Computed values

| Compound | System | Functional | Electron affinity χ [eV] |
|---|---|---|---|
| Sn3V2O8 | nanosheet, isotropic in-plane strain of +3.6% | revPBE | 3.04 |